Simulation summary

Within GGA-PBEsol, neutral C at an interstitial site in CaGe$_2$MgSi$_2$ (space group R3m) (cell size N$_{atoms}$ = 24) is found to have a density of states N(E) averaged over approximately E$_F$ ± 0.4 eV of 0.183 states/eV per atom.
Within optB86b-vdW, a (11$\bar{2}$0)-oriented Si$_2$TaTi surface (space group R$\bar{3}$m) (3.6 Å thick) is found to have a WF of 4.55 eV.
Within MACE-MPA-0 (machine-learned potential), neutral H at an interstitial site in As$_3$RbZn$_4$ (space group P4/mmm) (pure-element reservoirs, 32-atom supercell) is found to have a ΔE$_f$ of 0.69 eV.
A neutral missing Ga atom (site 2 of 3) in Ga$_3$InSe$_4$ (space group P2$_1$/m) (cell size N$_{atoms}$ = 32) was studied in GGA-PBE (remark: doubtful), where its total spin magnetic moment of the cell equals 0.357 μ_B and its maximum local spin moment equals 0.079 μ_B.